Simulation summary

## calcium titanium vanadium oxide (Ca2TiVO6) (P4/mmm)
PET-OMat-S (machine-learned potential) results
G_VRH: 80.48 GPa
E_VRH: 209.2 GPa
stiffness matrix element C11: 277.9 GPa
stiffness matrix element C12: 104.7 GPa
stiffness matrix element C13: 133.3 GPa
stiffness matrix element C33: 268.8 GPa